With HSE06 hybrid DFT, we obtain for Cu2ZrS3(0 0 1) (C2/m) (slab thickness = 12.8 Å) an electron affinity of 3.83 eV.